Simulation summary

| compound | symmetry | theory | result |
|---|---|---|---|
| ordered GaTe<sub>0.5</sub>Se<sub>0.5</sub> | P-6m2 | PBE+D3(BJ) | shear modulus (Hill average) 18.84 GPa; Young's modulus (Hill average) 46.41 GPa; elastic constant C11 81.05 GPa; elastic constant C12 21.89 GPa; elastic constant C13 11.46 GPa; elastic constant C33 34.11 GPa |
| CaPbTe<sub>2</sub> | R-3m | PET-OMat-S (machine-learned potential) | shear modulus (Hill average) 21.20 GPa; Young's modulus (Hill average) 53.38 GPa; elastic constant C11 61.77 GPa; elastic constant C12 19.00 GPa; elastic constant C13 28.14 GPa; elastic constant C33 58.44 GPa |
| MnNiAlSi | F-43m | MACE-MPA-0 (machine-learned potential) | shear modulus (Hill average) 62.16 GPa; Young's modulus (Hill average) 162.8 GPa; elastic constant C11 191.7 GPa; elastic constant C12 118.2 GPa; elastic constant C44 88.38 GPa; Poisson's ratio (Hill average) 0.310 |
| ZnZrO3 | R3c | SevenNet-l3i5+D3(BJ) (machine-learned potential) | shear modulus (Hill average) 59.52 GPa; Young's modulus (Hill average) 158.7 GPa; elastic constant C11 261.4 GPa; elastic constant C12 136.6 GPa; elastic constant C13 112.2 GPa; elastic constant C33 200.6 GPa |
| Li4Cl3Br | C2/m | DFT (PBEsol) | shear modulus (Hill average) 22.04 GPa; Young's modulus (Hill average) 54.15 GPa; Poisson's ratio (Hill average) 0.228; longitudinal speed of sound in a polycrystal 4.913 km/s; transverse speed of sound in a polycrystal 2.915 km/s |
| Na<sub>2</sub>SrCdSb<sub>2</sub> | Pmc2<sub>1</sub> | SevenNet-l3i5 (machine-learned potential) | shear modulus (Hill average) 8.80 GPa; Young's modulus (Hill average) 23.77 GPa; Poisson's ratio (Hill average) 0.350; longitudinal speed of sound in a polycrystal 2.912 km/s; transverse speed of sound in a polycrystal 1.397 km/s; elastic Debye temperature 150.4 K |
| Cd<sub>3</sub>Hg<sub>2</sub>S<sub>4</sub>Se | R3m | MACE-MPA-0+D3(BJ) (machine-learned potential) | shear modulus (Hill average) 12.15 GPa; Young's modulus (Hill average) 33.90 GPa; elastic constant C11 76.52 GPa; elastic constant C12 45.01 GPa; elastic constant C13 39.50 GPa; elastic constant C33 84.23 GPa |
| InGa3Se4 | Pm | PET-OMat-S+D3(BJ) (machine-learned potential) | shear modulus (Hill average) 18.15 GPa; Young's modulus (Hill average) 45.54 GPa; highest zone-centre vibration of the computed cell 286.0 cm⁻¹; energy of mixing from InSe and GaSe in the R3m structure 14.09 meV/atom |